Simulation summary

bare β-Ga2O3(010), C atom (in C5H7O2; bonded to H and 2 C) of reacted acetylacetone (enol) (split into C5H7O2 (on Ga) and H (on O)), coverage 0.73 per nm²
functional: r2SCAN ΔSCF on r2SCAN+rVV10 geometries
remark: its lab check passed, but had no case like this; the surface is metastable, as it has a lower form; other products may be lower
BE(C 1s) relative to E_vac of the surface prior to adsorption (single-line experimental calibration): 290.63 eV

Ta/1H-WSe2 free-standing monolayer with a four-Se vacancy cluster made of two adjacent empty columns (one Ta atom)
functional: r2SCAN+rVV10
remark: not checked against measurements; leaving the opening costs more
through-plane migration barrier across the sheet from the landing site: 1.29 eV